formula & symmetry & system & functional & remark & result \\
\hline
H$_{12}$N$_3$OPSi$_6$ & No. 160 & - & HSE06+D3 & - & calculated energy gap 3.90 eV \\
Ca$_8$Co & No. 225 & under uniaxial strain of +0.75% in the [110] direction & HSE12s & doubtful & average DOS within approximately ±0.2 eV of the Fermi level 0.614 states/eV per atom \\